When Cs2PtI2Br2 in Pmm2 is calculated with TM, the electron band mass is 0.72 m0.
We ran r²SCAN on MgHgS2 in R-3m and found that its electron band mass is 0.29 m0.